Calculated properties

Within r2SCAN+rVV10, SnGe3Se3Te in Pm ((001) plane strained biaxially by -1.2%) is found to have a hole conductivity effective mass (directional harmonic mean) of 0.348 m_e, an E(ε) − E(0) of 2.099 meV/atom and a direction-averaged in-plane stress σ_ip (positive for tension) of -1.015 GPa.
Within r2SCAN+SOC, YIrGe2 in Cmcm is found to have a N(E) within ~0.2 eV of E_F of 0.405 states/eV per atom.
Within rVV10, Pt3Ni4Cu in I4/mmm (at 5 GPa) (remark: doubtful) is found to have a spin-orbit-induced magnetic anisotropy energy (positive for an easy axis) of 0.335 meV/atom and a K_u of 4.141 MJ/m³.
Within hybrid DFT (HSE06), VC in P-6m2 is found to have a c13 of 146.9 GPa, a c33 of 805.7 GPa, a c44 of 137.9 GPa, a highest spin magnetic moment among all atomic sites of 0.766 Bohr magnetons, a Poisson's ratio (Voigt–Reuss–Hill average) of 0.252 and a longitudinal acoustic velocity (polycrystalline average) of 9.747 km s⁻¹. When VC (cubic, Fm-3m) is measured, the Poisson's ratio is 0.22.
La2Ir3NiP4 in P-4m2 (+3.6% [110]/[001] shear strain) was studied in r2SCAN+rVV10 (remark: doubtful: the cells may differ in a second way, such as a distortion that only some of them made, so their differences needn't come from the stated change), where its N(E) within ~0.2 eV of E_F equals 0.541 states/eV per atom.
Mg2CdSe2Te in Cmc21 was studied in DFT (PBEsol), where its computed band-gap energy equals 1.78 eV.
Within DFT (PBEsol), Tl2TiFCl4 in P4/mmm is found to have a N(E) within ~0.2 eV of E_F of 0.580 states/eV per atom, a spin polarization around the Fermi energy of 100 % and a highest spin magnetic moment among all atomic sites of 0.864 Bohr magnetons.
Within HSEsol, Sr2CaCoS6 in P21/c (no spin) (remark: doubtful: it includes the strain energy of another functional's geometry) is found to have a ΔE vs. the FM-initialized calculation of -152.1 meV per Co atom.